r2SCAN+rVV10, averaged at 300 K predicts that cubic perovskite PbRbBr$_{3}$ has a mean hole mass of 0.17 mₑ.